Calculated properties

Calculations on Rb2SrSn2Se4(100) (space group C2/m, monoclinic) (7.9 Å film) with HSE yield a mean distance to the nearest neighbour of 2.956 Å, a distance between the film's outermost nuclei of 6.423 Å and a shortest distance between two atoms of 2.715 Å.
With rev-vdW-DF2, we obtain for a sheet of Ge2SSe (space group Pmc21) (1 layer) a mean distance to the nearest neighbour of 2.468 Å, a height between the outermost atoms of 2.504 Å, a lattice constant a of 3.831 Å and a lattice constant b of 4.284 Å.
Calculations on ordered In0.25Ga0.25Al0.5P(100) (space group I-42m, tetragonal) (11.1 Å film) with HSE yield a mean distance to the nearest neighbour of 2.370 Å, a distance between the film's outermost nuclei of 10.91 Å and a shortest distance between two atoms of 2.262 Å.
Calculations on Mn3FeNi2(110) (space group P4/mmm, tetragonal) (6.0 Å film) with GGA-PBEsol (remark: doubtful) yield a mean distance to the nearest neighbour of 2.387 Å, a distance between the film's outermost nuclei of 4.264 Å and a shortest distance between two atoms of 2.270 Å.
Calculations on CuPtSb(001) (space group Cmce, orthorhombic) (6.4 Å film) with r²SCAN yield a mean distance to the nearest neighbour of 2.555 Å, a distance between the film's outermost nuclei of 5.793 Å and a shortest distance between two atoms of 2.513 Å.
With r²SCAN, we obtain for the (001) surface of TiMoSi (space group Pnma) (4.0 Å film) a mean distance to the nearest neighbour of 2.529 Å, a distance between the film's outermost nuclei of 2.417 Å and a shortest distance between two atoms of 2.491 Å.
Calculations on MgCe(110) (space group Pm-3m, cubic) (8.0 Å film) with GGA-PBEsol yield a mean distance to the nearest neighbour of 3.233 Å, a distance between the film's outermost nuclei of 5.384 Å and a shortest distance between two atoms of 3.200 Å.
With GGA-PBEsol, we obtain for a (10-10) film of TaPd3 (about 14 Å thick ({10-10} on the underlying hexagonal axes), with Ni for the outermost Pd) a mean distance to the nearest neighbour of 2.611 Å, a height between the outermost atoms of 12.16 Å and a distance from a replaced site to the nearest atom of the rest of the film of 2.409 Å.